According to rev-vdW-DF2, CH3C(CH2)CH3 adsorbed on Al-terminated θ-CuAl2(001) precovered with 8.2 N per nm² (1.46 nm² cell) (remark: the surface itself rearranges; the layer rearranges into a higher form than its reference, and a lower one may exist; the layer has a lower arrangement that the search missed; the search may have missed a lower arrangement of the layer; may include a further rebuilding of the surface) has a smallest bond length between C of the adsorbate and Al of the surface of 2.00 angstrom and a longest C-C bond length in the adsorbate of 1.55 angstrom.

At the rev-vdW-DF2 level, CH2CCHCC adsorbate on NiAl(100), Al-terminated shows a smallest bond length between C of the adsorbate and Al of the surface of 1.96 angstrom, a longest C-C bond length in the adsorbate of 1.47 angstrom and a maximum C-H bond length within the adsorbate of 1.10 angstrom.

According to rev-vdW-DF2, CH3 adsorbed on Al-terminated RuAl(100) with 2.5 EtCp groups per nm² adsorbed beforehand (simulation cell of 1.61 nm² in the surface plane) (remark: the layer rearranges into a higher form than its reference, and a lower one may exist; the search may have missed a lower arrangement of the layer) has a smallest bond length between C of the adsorbate and Al of the surface of 2.02 angstrom and a C–H bond length in the adsorbate of 1.10 angstrom.

At the rev-vdW-DF2 level, adsorbed CH3 on Al-terminated Al3Ti(110) carrying 8.6 pre-adsorbed Br per nm² (simulation cell of 1.4 nm² in the surface plane) (remark: the surface itself rearranges; the layer has a lower arrangement that the search missed; may include a further rebuilding of the surface) shows a smallest bond length between C of the adsorbate and Al of the surface of 2.01 angstrom and a C–H bond length in the adsorbate of 1.10 angstrom.